When tetragonal AgCd2AlTe4 (space group I-42m, No. 121) is calculated with r2SCAN meta-GGA, the elastic constant C33 is 55.81 GPa, the elastic constant C44 is 21.81 GPa, the polycrystalline Poisson's ratio ν (Hill average) is 0.340, the polycrystalline longitudinal sound velocity is 3.433 km s⁻¹, the shear sound speed (polycrystalline) is 1.692 km s⁻¹ and the Debye temperature derived from elastic moduli is 176.7 K.
We ran GFN1-xTB (tight binding) on Cu4CdHgCl8 (space group Amm2) and found that its polycrystalline shear modulus in the Voigt-Reuss-Hill approximation is 5.81 GPa, its isotropic Young's modulus in the Voigt–Reuss–Hill (VRH) scheme is 15.56 GPa, its polycrystalline Poisson's ratio ν (Hill average) is 0.339, its polycrystalline longitudinal sound velocity is 2.405 km s⁻¹ and its shear sound speed (polycrystalline) is 1.188 km s⁻¹.
When Cs2KVBr6 (space group Fm-3m) is calculated with MACE-MPA-0 (machine-learned potential), the bulk modulus K is 13 GPa.
We ran r²SCAN-L on InY2Al4N7 (space group R3m) and found that its theoretical bandgap energy is 1.60 eV.
We ran GW (G0W0 from r²SCAN) on monoclinic Ca3V2O8 (space group C2/m, No. 12) (ε = -2.25% along [010], all other strain components zero) and found that its theoretical bandgap energy is 5.82 eV. Experimentally, unstrained Ca3V2O8 (R3c) has an optical gap of 3.5 eV (fundamental absorption boundary, optical absorption).
When Pt7Ge (space group Fm-3m) (+1% uniaxial strain along [110]) is calculated with DFT (PBEsol), the theoretical bandgap energy is 0.00 eV.
We ran DFT (PBEsol) on rhombohedral KYbO2 (space group R-3m, No. 166) (using the RbYbO2 cell parameters) (remark: 4f levels left out) and found that its hole effective mass (harmonic mean over directions) is 0.924 mₑ.
When rhombohedral CdHfO3 (space group R32, No. 155) (R3 site ordering, fraction of unlike pairs = 12%) is calculated with DFT (PBEsol), the cell volume per atom is 13.6 Å^3/atom.
When pavonite (AgBi3S5) ((100) biaxial strain, ε = -1.5%) is calculated with r2SCAN meta-GGA, the longest S–neighbour distance in the first coordination sphere is 3.025 angstrom and the relative change in the (100) interplanar spacing is 1.778 %.
We ran HSE06 hybrid DFT on MgScPt4Ge2 (space group Amm2) and found that its density of states within about 0.2 eV of the Fermi energy is 0.238 states/eV per atom.
When Hg3Zn2S5 (space group I-4m2) is calculated with HSE06 hybrid DFT, the theoretical direct band gap is 1.255 eV and the 50th-percentile optical transition energy is 5.968 eV.
We ran rVV10 on monoclinic C10H10F6IN2P (space group C2/m, No. 12) (remark: without LO-TO splitting) and found that its highest optical phonon frequency at Γ is 3164 cm^-1.
We ran vdW-DF-C09 on tetragonal LaZn3Al (space group I4mm, No. 107) and found that its density of states within about 0.2 eV of the Fermi energy is 0.444 states/eV per atom.
When orthorhombic SrGaBO4 (space group Pnma, No. 62) is calculated with revTPSS (remark: doubtful: it includes the strain energy of another functional's geometry), the E_f is -2.47 eV atom⁻¹.
When tetragonal NbTi6Mo (space group P4/mmm, No. 123) is calculated with SevenNet-l3i5 (machine-learned potential), the lowest zone-centre optic mode frequency (negative when imaginary) is 85.21 cm^-1.
When ScCrO4 (space group I41/amd) (started as I41/amd) is calculated with MACE-MPA-0 (machine-learned potential), the lowest zone-centre optic mode frequency (negative when imaginary) is 59.10 cm^-1.